Simulation summary

According to r2SCAN meta-GGA, $\mathrm{Ga_{Si}}$ in MgAg$_2$SiS$_4$ (I$\bar{4}$2m, tetragonal) (1 in 4) has a substitutional energy of 0.77 eV.
According to HSE06 hybrid DFT, $\mathrm{Bi_{Ge}}$ in La$_3$Al$_4$Ge$_2$ (C2/m, monoclinic) (1 in 6) has a substitutional energy of 0.81 eV.
According to HSE06 hybrid DFT, $\mathrm{P_{N}}$ in Ba$_3$ZnN$_2$O (P4/mmm, tetragonal) (1 in 8) has a substitutional energy of -0.77 eV.
At the MACE-MPA-0 (machine-learned potential) level, I substituting for S (site 1 of 2) in Sn4AsSeS2 (P2/m) (1 in 8) shows a substitutional energy of 0.39 eV.
At the HSE06 hybrid DFT level, $\mathrm{Mo_{V}}$ in A15 V$_3$Sn (1 in 24) shows a substitutional energy of -0.05 eV.
At the r2SCAN meta-GGA level, Zn substituting for Au (site 1 of 2) in BaLaAu4 (I-4m2) (1 in 20) shows a substitutional energy of 0.28 eV.
At the DFT-LDA level, $\mathrm{Co_{Ni}}$ (6-fold site) in PuNi$_5$ (P6/mmm, hexagonal) (1 in 30) (remark: doubtful) shows a substitutional energy of 0.09 eV.
According to PET-OMat-S (machine-learned potential), $\mathrm{Al_{Sn}}$ (next to 3 Si and 1 Sn) in Sn$_5$Ge$_7$Si$_4$ (P3m1, trigonal) (1 in 15) has a substitutional energy of -0.23 eV.
At the r2SCAN+D3(BJ) level, $\mathrm{Hg_{Al}}$ (next to 1 Cl) in Al$_2$Te$_2$ClI (Cm, monoclinic) (1 in 12) shows a substitutional energy of 2.82 eV.
At the HSE06 hybrid DFT level, $\mathrm{C_{N}}$ in ScZrN$_2$ (R$\bar{3}$m, rhombohedral) (1 in 14) shows a substitutional energy of 1.89 eV.
According to HSE06 hybrid DFT, $\mathrm{Li_{Zn}}$ (next to 4 Se) in HgZnSeTe (P$\bar{4}$m2, tetragonal) (1 in 8) (remark: doubtful: it includes the strain energy of another functional's geometry) has a substitutional energy of 0.05 eV.
At the PET-OMat-S (machine-learned potential) level, a germanium substitutional on aluminum (site 2 of 2) in InGaAl₂P₄ (I4̄, tetragonal) (1 of 10 replaced) shows a substitutional energy of 1.46 eV.
According to r2SCAN meta-GGA, $\mathrm{Sn_{In}}$ in Ag$_2$InSe$_2$S (Cc, monoclinic) (1 in 6) has a substitutional energy of 0.13 eV.
According to r2SCAN meta-GGA, $\mathrm{Hf_{Ta}}$ in TaZn$_2$Al$_5$ (C2/m, monoclinic) (1 in 4) has a substitutional energy of -0.48 eV.
According to HSE06 hybrid DFT, Bi substituting for Te (site 2 of 7) in W4STe7 (Cm) (1 in 14) (remark: doubtful: it includes the strain energy of another functional's geometry) has a substitutional energy of 1.73 eV.
At the r2SCAN+SOC level, Cd substituting for Au (site 1 of 3) in Y4Au3Al (Pmm2) (1 in 12) shows a substitutional energy of 1.35 eV.
According to HSE06 hybrid DFT, $\mathrm{Bi_{Ag}}$ in orthorhombic AgCNS (Pnnm, orthorhombic) (1 in 8) has a substitutional energy of 1.59 eV.
According to r2SCAN meta-GGA, $\mathrm{Fe_{Ta}}$ in Ca$_2$Ta$_2$O$_7$ (Fd$\bar{3}$m, cubic) (1 in 8) (remark: doubtful) has a substitutional energy of 7.62 eV.
According to PET-OMat-S (machine-learned potential), $\mathrm{Ti_{V}}$ (8-fold site) in V$_5$BGe$_3$ (P6$_3$/mcm, hexagonal) (1 in 20) has a substitutional energy of -0.41 eV.
At the HSE06 hybrid DFT level, $\mathrm{Sn_{Al}}$ in Sc$_2$GaAlN$_4$ (P2/m, monoclinic) (1 in 4) shows a substitutional energy of 4.77 eV.
At the DFT (PBEsol) level, $\mathrm{Ti_{Zr}}$ in Zr (Fm$\bar{3}$m, cubic) (1 in 27) shows a substitutional energy of 0.23 eV.
At the HSE06 hybrid DFT level, $\mathrm{Si_{Ga}}$ (site 3 of 4) in InGa$_4$P$_4$As (Cm, monoclinic) (1 in 12) (remark: doubtful: it includes the strain energy of another functional's geometry) shows a substitutional energy of 1.91 eV.
According to HSE06 hybrid DFT, $\mathrm{Ga_{Pb}}$ (site 1 of 6) in Pb$_6$SSe$_2$Te$_3$ (P3m1, trigonal) (1 in 18) (remark: doubtful: it includes the strain energy of another functional's geometry) has a substitutional energy of 1.24 eV.
At the DFT (PBEsol) level, $\mathrm{Y_{In}}$ in delafossite CuInO$_2$ (1 in 7) shows a substitutional energy of -4.73 eV.
At the DFT (PBEsol) level, B substituting for Zn in Ba2ZnO3 (C2/c) (1 in 4) (remark: doubtful) shows a substitutional energy of -0.36 eV.
At the MACE-MPA-0 (machine-learned potential) level, $\mathrm{Ti_{Nb}}$ in L10 NbIr (1 in 16) shows a substitutional energy of -0.41 eV.
According to DFT-LDA, $\mathrm{Cu_{Rh}}$ (next to 12 Rh) in YRh$_7$ (Fm$\bar{3}$m, cubic) (1 in 28) (remark: doubtful: it includes the strain energy of another functional's geometry) has a substitutional energy of 0.86 eV.
According to HSE06 hybrid DFT, $\mathrm{Mo_{Zr}}$ (next to 2 In and 10 Zr) in Zr$_5$In (P$\bar{6}$2m, hexagonal) (1 in 30) has a substitutional energy of 1.02 eV.
According to DFT (PBEsol), $\mathrm{O_{N}}$ (site 2 of 2) in Nb$_8$CN$_3$ (P$\bar{3}$m1, trigonal) (1 in 12) has a substitutional energy of -0.47 eV.
At the r2SCAN+D4 level, Sb substituting for S in Cu2Al2STe3 (C2) (1 in 4) (remark: doubtful: it includes the strain energy of another functional's geometry) shows a substitutional energy of 2.38 eV.
According to DFT-LDA, $\mathrm{P_{Se}}$ (site 3 of 4) in W$_3$MoS$_2$Se$_4$Te$_2$ (P3m1, trigonal) (1 in 12) (remark: doubtful: it includes the strain energy of another functional's geometry) has a substitutional energy of 0.95 eV.
At the DFT (PBEsol) level, $\mathrm{Ag_{Ir}}$ in Ti$_2$IrAl$_3$ (P6$_3$/mmc, hexagonal) (1 in 6) shows a substitutional energy of 1.87 eV.